Computed values

Q: What does rev-vdW-DF2//r2SCAN+rVV10 give for the reaction NH3(g) → N(surface) + 3/2 H2(g) on initially bare Si(100), with buckled dimers (p(2×2)), after adsorbing 10.2 N per nm² (1.18 nm² cell) (remark: r2SCAN+rVV10 missed its lab check on metals; a rebuilt layer, which a real surface needn't reach)?
A: The mean reaction energy (from zero up to this coverage) is -0.54 eV.

Task: estimate the DFT (PBEsol) result for a nearest-neighbor Oᵢ–Va_Y pair in YAl₃ (P6₃/mmc) (remark: not checked against measurements).
Answer: formation energy relative to that of O's most stable site (extreme Al-rich limit, where a native defect costs no energy) 0.31 eV, formation energy relative to that of O's most stable site (extreme Y-rich limit, where a native defect costs no energy) 3.36 eV and formation energy relative to that of O's most stable site (chemical potentials midway between their two extremes) 1.84 eV

Task: estimate the optB88-vdW//rev-vdW-DF2 result for N(CH₃)₂ loss from AlH₂(N(CH₃)₂)* to give AlH₂* + N(CH₃)₂* on NiAl(100) (Al-terminated) (remark: this method puts whole depositions too far uphill).
Answer: reaction energy (each species adsorbed separately) 0.09 eV

Q: What does DFT (PBEsol) give for the band of the O-H stretch of weakly hydrogen-bonded OH bonded to two Al (2 modes per cell) at the reacting site before the step O-H* + O-HfCl3* → (O)2HfCl2* + HCl (earlier: HfCl4 binds at O-H and loses Cl as HCl) on hydroxylated α-Al₂O₃(0001) with a bridging OH density of 15.3 nm⁻² (slab model with a cell area of 1.4 nm²) (remark: not checked against measurements; rough, from few k-points)?
A: The infrared intensity (per cell, summed over both in-plane directions) is 300 km/mol.

Task: estimate the r2SCAN with semicore states result for the 48 In atoms in amorphous In-Ga oxide (In:Ga = 2:1) (defect-free, quenched sample 6) (remark: such values missed their lab check, which had only other elements; a learned potential made the glass).
Answer: mean size of the quadrupole coupling C_Q of ¹¹⁵In (over all) 222 MHz, mean size of the quadrupole coupling C_Q of ¹¹⁵In (over the 20 bonded to 5 O) 223 MHz and mean size of the quadrupole coupling C_Q of ¹¹⁵In (over the 26 bonded to 6 O) 223 MHz

Task: estimate the RPBE on r2SCAN geometries result for Ge on W's site in amorphous W2C (mean over sites) (remark: not checked against measurements; a learned potential made the glass; only 2 sites gave a value; sites were chosen for an easy hop of the host's atom).
Answer: barrier to hop into a neighbouring W vacancy 0.52 eV

Task: estimate the DFT (r2SCAN) result for Al in place of Si at the CSL interface of tetragonal MoSi₂(110) with β-Si₃N₄(0001) (substituting at the most open Si lattice site, areal density one solute per 0.53 nm², 3:1 cell matching, rotation angle 29.9°, Si₃N₄ in-plane strains of 3.1% and 2.8%) (remark: not checked against measurements; an idealized interface, with no sites tried inside the Si3N4).
Answer: segregation energy from a substitutional site in bulk MoSi2 (negative if bound) 0.35 eV

Task: estimate the harmonic transition-state theory on optB88-vdW//rev-vdW-DF2 result for the reaction Al(CH3CH(CH2)CH3)(Cp)* → Al(Cp)* + CH3CH(CH2)CH3* on Al/Cu-terminated θ-CuAl2(101) (remark: the same calculation in rev-vdW-DF2 missed its lab check on barriers).
Answer: log10 of the forward rate constant in s⁻¹ (200 °C) 5.4, log10 of the forward rate constant in s⁻¹ (300 °C) 6.7, log10 of the forward rate constant in s⁻¹ (400 °C) 7.5 and log10 of the backward rate constant in s⁻¹ (300 °C, per site at unit coverages) 5.3

Task: estimate the rev-vdW-DF2 result for SiH3N(CH3)2 adsorbed on Si-terminated MnP-type RhSi(011) (axes b < a < c) precovered with 3.8 PF3 per nm² (periodic surface cell of 1.58 square nanometres) (remark: this method missed its lab check on clean surfaces; the layer rearranges into a higher form than its reference, and a lower one may exist; an adsorbed state may be short-lived; it may split as it lands).
Answer: adsorption energy (negative if bound) -0.89 eV and change in adsorption energy from the clean surface (positive if weaker) 0.87 eV

Q: What does hybrid DFT (HSE06) give for Sn on Ga's site next to a vacancy of In in InGaZnO4 (P2/m) (with its cations ordered, on the In site with 6 O neighbours at a mean 2.19 Å, net spin 1 μB at charge -1 and 0 μB at charge -2) (remark: the same atoms are lower as another defect; such values missed their lab check)?
A: The effective phonon energy (charge -1, along the -1/-2 configuration coordinate) is 27 meV, the relaxation energy (charge -2, from the geometry of charge -1) is 1.21 eV, the Huang Rhys factor (charge -2, from the geometry of charge -1) is 33 and the effective phonon energy (charge -2, along the -1/-2 configuration coordinate) is 33 meV.

Q: What does r2SCAN+rVV10 give for a surface Mo atom (bonded to H and 10 Mo; level with the adsorbate-free surface's top heavy atom; one of 2 alike) beside reacted SiH3 (split into SiH (on Mo) and 2 × H (on Mo)) on bare Mo(110) (coverage 0.89 per nm²) (remark: other products may be lower)?
A: The bond length Mo-H is 1.90 Å, the shortest bond length Mo-Mo is 2.65 Å and the longest bond length Mo-Mo is 3.15 Å.

Task: estimate the r2SCAN+rVV10 result for the band of the O-H stretch of weakly hydrogen-bonded OH bonded to Si (the lower in wavenumber of 2 such; one mode per cell) at the reacting site before the step O-H* + Hf(NEt2)4 → O-Hf(NEt2)3* + HNEt2 on Q³ α-cristobalite SiO₂(101) surface (4.9 SiOH nm⁻²) (slab model with a cell area of 1.6 nm²) (remark: such values missed their lab check in r2SCAN+rVV10; rough for a hydrogen-bonded group).
Answer: anharmonic wavenumber (Morse estimate) 3500 cm-1